First-principles data

RPBE on rescaled rev-vdW-DF2 geometries predicts that a single B-for-Mo substitution 0.1 Å deep in the Mo/Si-terminated (110) slab of tetragonal MoSi₂ (relaxed B position: off-site) (remark: the same calculation in rev-vdW-DF2 missed its lab check on pure metals; reference state: metastable, as the impurity lies lower away from the site) has a segregation energy (from the like site 4.6 Å deep, negative if this site is favored) of -2.72 eV.